DFT results

Q: What does GFN1-xTB (tight binding) give for ordered MoSe₀.₂₅S₁.₇₅ in Cm (remark: doubtful: it relaxed to a cell whose proportions differ from the given one's by over 8%)?
A: The calculated largest gap near EF is 0.899 eV and the calculated HOMO-LUMO gap is 0.899 eV.

Task: estimate the hybrid DFT (HSE06) result for ordered Mg₀.₇₅Zn₀.₂₅O in Pm3̄m.
Answer: calculated largest gap near EF 4.138 eV and calculated HOMO-LUMO gap 4.138 eV

Task: estimate the TPSS result for TiSiC₂ in R3m.
Answer: calculated largest gap near EF 1.314 eV and calculated HOMO-LUMO gap 1.314 eV

Task: estimate the hybrid DFT (HSE06) result for Se_Hf⁰ in a sheet of ordered Hf₀.₇₅Ti₀.₂₅Se₂ (36-atom cell).
Answer: calculated largest gap near EF 1.126 eV and calculated HOMO-LUMO gap 1.126 eV

Q: What does HSE03 give for Cuᵢ⁰ in MnHfO₃ in R3c (40-atom cell) (remark: doubtful)?
A: The calculated largest gap near EF is 1.811 eV.

Q: What does DFT-PBE give for Cl_S (next to 3 Sn) in ordered Sn₀.₅Ge₀.₅S in Pmn2₁ (1 in 16)?
A: The calculated largest gap near EF is 0.515 eV and the calculated HOMO-LUMO gap is 0.000 eV.

Q: What does hybrid DFT (HSE06) give for V_Br⁰ (next to 8 Br and 6 Cs) in Cs₆CdZnBr₁₀ in I4̄2m (36-atom cell)?
A: The calculated largest gap near EF is 3.934 eV, the calculated HOMO-LUMO gap is 0.000 eV, the net μ_spin per cell is 1 Bohr magnetons and the largest single-site spin moment (m_max) is 0.097 Bohr magnetons.

Task: estimate the DFT-PBE result for V_As⁰ (next to 1 Al and 3 Ga) in CuPt-ordered Ga₀.₅Al₀.₅As (64-atom cell).
Answer: calculated largest gap near EF 0.683 eV and calculated HOMO-LUMO gap 0.000 eV

Q: What does r2SCAN+D3(BJ) give for Si_Ge⁰ (site 1 of 3) in ordered Ge₀.₇₅Si₀.₂₅ in P1̄ (32-atom cell)?
A: The calculated largest gap near EF is 0.724 eV and the calculated HOMO-LUMO gap is 0.724 eV.

Task: estimate the DFT-PBEsol result for TaNbO₅ in P2₁/m.
Answer: calculated largest gap near EF 1.867 eV and calculated HOMO-LUMO gap 1.867 eV

Task: estimate the DFT-PBEsol result for F_O (2-fold site) in BaPbZr₂O₆ in Pmm2 (8.33% F).
Answer: calculated largest gap near EF 2.503 eV and calculated HOMO-LUMO gap 0.000 eV

Task: estimate the LAK result for a neutral Ge-on-Pt antisite in half-Heusler TiPtGe in F-43m (24-atom cell) (remark: doubtful).
Answer: calculated largest gap near EF 0.258 eV